Crystal  Space group  Case  Theory  Remark  Si-29 contact hyperfine constant [MHz]  Anisotropic part b of the silicon-29 hyperfine interaction (where A∥ = a + 2b) [MHz]
Si  -  interstitial Tc atom, charge -1, spin 1, about Td symmetry, nucleus: Si with 4 Si at 2.36 Å, 6.08 Å from the atom with the most spin, mean of 24 alike  HSE06  sensitive to the k-mesh; the isotropic part lacks core polarization  -2.20  -0.27
4H-SiC  #186  missing C atom next to a P-for-C substitution, 4H polytype, charge 0, spin 1/2, on the hexagonal site of C and the quasi-cubic site of C, about Cs symmetry, nucleus: Si with 3 C at 1.90 to 1.92 Å, with the most spin, mean of 2 alike  DD-PBE0 on HSE06 geometries  this charge is never the stable one; the isotropic part lacks core polarization  -254  -27.5
α-quartz SiO₂  -  interstitial F atom next to an Al-for-Si substitution, charge -1, spin 1/2, about C1 symmetry, nucleus: Si with 4 O at 1.59 to 1.62 Å, 3.14 Å from the atom with the most spin  PBEsol on HSE06 geometries  the isotropic part lacks core polarization  0.70  -0.55